Computed values

clean (110) facet of W, reaction HfCpCl3 → C5H4Cl3Hf* + H* (by C-H scission; HfCpCl3 = trichloro(cyclopentadienyl)hafnium) at a full inhibitor layer of acetylacetone (enol) (bound by Hacac → C5H7O2* + ½ H2; 2.7 per nm²), surface cell area 1.48 nm² by r²SCAN+rVV10 => TS bond length of the reacting C–H pair 1.52 Å, TS bond length of the reacting H–W pair 1.83 Å, TS bond length of the reacting C–W pair 2.39 Å
Si-terminated TiSi(210) (lattice constants b < c < a) with adsorbed CH2 by rev-vdW-DF2 (remark: this method missed its lab check) => ΔEf [CH4(g)/H2(g) reference] 0.63 eV
CaGa (Cmcm, no. 63), after r2SCAN structural relaxation, unit cell with a < c < b by r²SCAN + Boltzmann transport with a constant mean free path (remark: this method missed its lab check; the lattice has imaginary phonons at 295 K in one or more functionals; so anisotropic that a polycrystal's value can lie far from the mean) => 1/(e·abs(mean RH)) at 295 K 1.33 ×10²² cm⁻³, 295 K Hall mobility per nm of MFP 2.56 cm²/Vs
amorphous In-Ga-Zn oxide (In:Ga:Zn = 5:1:6), Ga atom (with a share of the trapped electrons; neighbours O at 1.82, 1.91, 2.02 and 2.03 Å; nearest metal In at 2.85 Å; 1.67 Å from the defect) at an O vacancy (charge 0; the missing O was bonded to 1 In, 1 Ga and 2 Zn; nearest metals Ga at 1.7 Å, In at 1.8 Å, Zn at 1.9 Å, Zn at 2.8 Å and Zn at 2.9 Å) by HSE06 on r²SCAN geometries (remark: such values missed their lab check; a learned potential made the glass) => ⁷¹Ga quadrupole coupling constant (C_Q) -10.4 MHz, asymmetry parameter η of the electric field gradient tensor 0.56
HfGa2 (I4_1/amd, no. 141), structure optimized with r2SCAN by r²SCAN => a-axis ρ₀λ figure of merit in the constant-mean-free-path approximation 15.3 ×10⁻¹⁶ Ω m², resistivity–mean free path product for transport along c, constant-λ approximation 28.3 ×10⁻¹⁶ Ω m², ρλ product (constant mean free path, from the direction-averaged conductivity) 18.0 ×10⁻¹⁶ Ω m²
a-InGaZnO4, Ga atom (neighbours O at 1.79, 1.89 and 1.96 Å; H at 1.61 Å; nearest metal Zn at 2.68 Å; 1.61 Å from the defect) at interstitial H (charge -1; as H on metal; nearest metals Ga at 1.6 Å, Zn at 1.7 Å, In at 2.9 Å, Zn at 3.0 Å and Zn at 3.5 Å) by HSE06 on r²SCAN geometries (remark: such values missed their lab check; a learned potential made the glass; usually not the lowest form at this charge; includes a lasting rearrangement of the glass; the sign means little, as η is near 1) => ⁷¹Ga quadrupole coupling constant (C_Q) 27.0 MHz, asymmetry parameter η of the electric field gradient tensor 0.89
ligand-exchange intermediate for MoO2I2(g) + Al(CH3)2Cl(g) → MoO2ClI(g) + Al(CH3)2I(g), spin multiplicity 1, containing both the breaking and the forming bonds by PBE0-D3(BJ)//ωB97X-D3(BJ) (remark: not checked against measurements) => relative enthalpy at 298 K (vs. separated reactants) -41.9 kJ mol⁻¹
an isolated pair of neutral He and Ca atoms, lowest electronic state found, classical scattering by the repulsive part of the potential, by centre-of-mass energy by scalar-relativistic MP2 (remark: not checked against measurements) => elastic momentum-transfer cross section Qm at 100 eV 1.32 Å², elastic momentum-transfer cross section Qm at 300 eV 0.587 Å², elastic momentum-transfer cross section Qm at 1000 eV 0.207 Å², elastic momentum-transfer cross section Qm at 3000 eV 0.0619 Å²
cleavage of the Ni(NH2)–Br bond in gas-phase NiBr(NH2) by PBE0-D3(BJ)//ωB97X-D3(BJ) (remark: not checked against measurements) => bond dissociation energy at 0 K 3.73 eV
gaseous InCl(OH), name: chloro(hydroxo)indium by ωB97X-D3(BJ) => In–Cl distance 2.339 Å, In–O distance 1.997 Å, chlorine–indium–oxygen angle 115 deg
the gas-phase addition VOCl3 + NH3 → V(NH2)(OH)Cl3 by ωB97M-V//ωB97X-D3(BJ) (remark: not checked against measurements) => enthalpy barrier at 298 K with respect to the free reactants on the singlet potential energy surface 172.9 kJ mol⁻¹
amorphous Al2O3 film surface with an areal OH density of 7.2/nm², reaction nPrCOOH → C4H7O2* + H* (by O-H scission; nPrCOOH = butanoic acid), 1.11 nm² periodic slab, gas held at 10 Pa by transition-state theory on ωB97M-V//r²SCAN+rVV10 (remark: r2SCAN+rVV10 missed its lab check on sticking probabilities; one patch of a glass that a learned potential made; the product can fall back, so it assumes a further step that takes 1 s; the slab has a lower form; with estimated vibrations) => log10 of the net rate per site in s⁻¹ at 150 °C, ignoring competing reactions 0.3, log10 of the net rate per site in s⁻¹ at 250 °C, ignoring competing reactions -0.5, log10 of the net rate per site in s⁻¹ at 350 °C, ignoring competing reactions -2.7, log10 of the net rate per site in s⁻¹ at 450 °C, ignoring competing reactions -4.4
aqueous [Cu(NH3)4]⁺ ion, singlet, tetrahedral structure by ωB97M-V/SMD//B3LYP-D4 with no outer waters => E(HOMO) -7.774 eV, LUMO energy level (E_LUMO, potentially a diffuse state) 0.833 eV, implicit solvation energy -204.4 kJ mol⁻¹, dipole moment (origin at the center of mass) 0.02 D
zinc-blende GeSi (F-43m), Al on Si's site, ordered model, charge -1, no free-carrier scattering, 1e20 defects/cm³ by r²SCAN + T-matrix and Boltzmann transport (remark: this method missed its lab check on dopants that give free carriers; the change in the bonds probably reaches beyond the atoms calculated; the real, disordered material conducts heat much less well) => avg. phonon-defect scattering rate (ΔM only, f = 0.5 THz) 2.2e-06 ns⁻¹, avg. phonon-defect scattering rate (ΔM only, f = 1 THz) 3.8e-05 ns⁻¹, avg. phonon-defect scattering rate (ΔM only, f = 1.5 THz) 0.00021 ns⁻¹, avg. phonon-defect scattering rate (ΔM only, f = 2 THz) 0.00087 ns⁻¹, avg. phonon-defect scattering rate (ΔM only, f = 3 THz) 0.011 ns⁻¹, avg. phonon-defect scattering rate (ΔM only, f = 4 THz) 0.012 ns⁻¹
wurtzite ZnO with Mg on 50% of the cation sites, (0001) film at 0% biaxial strain, one quasi-random Zn24Mg24O48 cell, uniform polarization reversal through the layered hexagonal structure by r²SCAN+rVV10 (remark: not checked against measurements) => energy barrier to polarisation reversal, ΔEb 170.8 meV per formula unit, energy difference between the reversed and initial states at fixed dopant positions 0.0 meV per formula unit
α-cristobalite SiO2(101) slab with single (Q3) silanols at a coverage of 4.9 nm⁻², Br atom (in Br2HHfS; bonded to Hf; one of 2 alike) of the adsorbed product of the step O-HfBr3* + H2S → O-HfBr2(SH)* + HBr (earlier: HfBr4 binds at O-H and loses Br as HBr), at a coverage of 0.61/nm² by r²SCAN+rVV10 (remark: the product may have lower forms) => bond length d(Br-Hf) 2.48 Å, height along the surface normal, measured from the adsorbate-free slab's topmost heavy atom 2.8 Å